Al3NPAs (P3m1), (11-20) surface, 3.7 Å film by PBEsol -> VBM depth below vacuum 5.58 eV
alpha-cristobalite silica (P41212, tetragonal), (001) face, slab thickness = 5.1 Å by LDA -> VBM depth below vacuum 7.92 eV [experiment: SiO2 (amorphous): ionisation energy 9.4 eV]